- trigonal BaO$_{8}$SSeSr in P3m1, -0.5% biaxial strain in the (10-10) plane: DFT-PBEsol E$_{strained}$ − E$_{unstrained}$ -0.454 meV per atom, mean in-plane stress (negative in compression) -0.239 GPa
- cubic STO in Pm$\bar{3}$m, +1.12% shear strain between [110] and [001]: DFT (LDA) E$_{strained}$ − E$_{unstrained}$ 0.541 meV per atom, shearing stress 1.356 GPa